formula & space group & theory & remark & highest-frequency Γ mode without LO–TO splitting [cm-1] \\
\hline
rhombohedral SnZrI₆ (tin zirconium iodide) & R3̄ & r²SCAN & without LO-TO splitting & 159 \\